formula; case; theory; computed lowest direct band-gap energy E_dir [eV]
barite (barium sulfate); (001) surface, 7.1-Å-thick slab; HSE; 6.770